Calculated properties

- CoFe4O8Zn (space group F-43m, no. 216): r²SCAN+U vibrational free energy (50 K) 66 meV/atom, vibrational free energy (100 K) 65 meV/atom, vibrational free energy (200 K) 57 meV/atom, vibrational free energy (298 K) 42 meV/atom, vibrational free energy (600 K) -40 meV/atom, vibrational free energy (1000 K) -204 meV/atom
- zinc fluorotitanate (space group R-3, no. 148): r²SCAN vibrational free energy (50 K) 54 meV/atom, vibrational free energy (100 K) 52 meV/atom, vibrational free energy (200 K) 40 meV/atom, vibrational free energy (298 K) 19 meV/atom, vibrational free energy (600 K) -82 meV/atom, vibrational free energy (1000 K) -273 meV/atom